monoclinic zirconia (space group P2$_{1}$/c), Sc-on-Zr substitution complexed with a Ta-on-Zr substitution, charge -1, spin 1/2, about C1 symmetry, nucleus: Sc with 7 O at 2.07 to 2.36 Å, part of the defect, 3.27 Å from the atom with the most spin
functional: r2SCAN on HSE06 geometries
remark: transition-metal guests' couplings missed their lab check
⁴⁵Sc isotropic hfc constant: 2.88 MHz
anisotropic hyperfine constant b of ⁴⁵Sc (A∥ = a + 2b): 0.49 MHz

HfZrO4 (space group Pc), Sc on Hf's site next to a vacancy of O, polar orthorhombic phase, Hf and Zr in alternate (001) planes, charge +2, spin 1/2, on the O site with 2 Hf and 1 Zr at a mean 2.11 Å, about C1 symmetry, nucleus: Sc with 6 O at 2.05 to 2.24 Å, part of the defect, 2.24 Å from the atom with the most spin
functional: DD-PBE0 on HSE06 geometries
remark: transition-metal guests' couplings missed their lab check
⁴⁵Sc isotropic hfc constant: -8.71 MHz
anisotropic hyperfine constant b of ⁴⁵Sc (A∥ = a + 2b): 1.00 MHz